First-principles data

Al substituting for Au in Au in Fm-3m (1 in 27) was studied in PBE+D3(BJ) (remark: doubtful: it includes the strain energy of another functional's geometry), where its substitution energy E_sub equals -1.2 eV.

The neutral Al vacancy (site 3 of 4) in kyanite (Al2SiO5) (32-atom host supercell, chemical potentials taken from the elemental phases) was studied in r2SCAN+D4 (remark: doubtful: it includes the strain energy of another functional's geometry), where its formation energy E_f equals 13.9 eV.

Within PBE+D3(BJ), a two-dimensional crystal of HfVS4 in P2/m, #10 (4-layer) is found to have a net spin moment of 0.2 μB per atom.

Within MACE-MPA-0 (machine-learned potential), Ta2NbCN2 in Amm2, #38 is found to have a softest optical mode frequency at q = 0 (negative if unstable) of 111.2 cm-1.

Ti-site Zr in TiCo in Pm-3m, #221 (sublattice concentration 1/16) was studied in GGA-PBEsol, where its cell length a equals 2.949 Å, its average distance from the dopant site to its 8 nearest neighbors equals 2.633 Å and its lattice volume change on a per-atom basis equals 1.427 %.

A two-dimensional crystal of Sn2Ge2H was studied in GGA-PBE, where its cell length a equals 4.373 Å and its z_max − z_min of the atomic positions equals 14.91 Å.

Within MACE-MPA-0 (machine-learned potential), a (0001)-oriented surface of LiFe6Ge4 in R-3m, #166 (film thickness 12.8 Å) is found to have a surface energy per unit area of 1.4 J m⁻².

A two-dimensional crystal of Zn3Pb2SiCl18 was studied in r²SCAN (remark: doubtful: the cell and its end members may not have kept one structure), where its mixing energy relative to isostructural ZnPbCl6 and ZnSiCl6 sheets equals 0.412 meV atom⁻¹.

Within SevenNet-0 (machine-learned potential), Li3Ga2AlO6 in C2/m is found to have an average volume per atom of 9 Å³ per atom.

Within GGA-PBE, LiNbS3 in R3c, #161 is found to have a theoretical direct gap Eg,dir of 0.989 eV.

A (010)-oriented surface of ZrPtSi2 in Pmc21, #26 (film thickness 20.8 Å) was studied in PET-OMat-S (machine-learned potential), where its surface energy per unit area equals 2.1 J m⁻².

AsP in R3m, #160 was studied in r2SCAN+D3(BJ), where its average volume per atom equals 19 Å³ per atom.

Within GGA-PBE, a (100) film of Sc3In2N5 (about 9 Å thick ({211} on the underlying cubic axes)) (remark: doubtful: the gap is so narrow that the bands may be crossed or inverted) is found to have a theoretical energy band gap of 0.1 eV.

Measurements on ZnS (phase not stated) find an ionisation energy of 7.5 eV. Within GGA-PBE, a (10-10)-oriented surface of wurtzite ZnS in P63mc, #186 (film thickness 6.7 Å) is found to have a VBM depth below vacuum of 6.0 eV.

Within PET-OMat-S+D3(BJ) (machine-learned potential), Cd2SeS in P-4m2, #115 is found to have a mixing energy relative to CdS and CdSe in the F-43m structure of 5.119 meV atom⁻¹.

Mo-site Re in NbMoS4 in P-6m2, #187 (+3% (0001) epitaxial strain, dopant fraction 1/4) was studied in SCAN, where its density of electronic states g(E) within roughly 0.4 eV on either side of the Fermi level equals 0.440 states/eV per atom.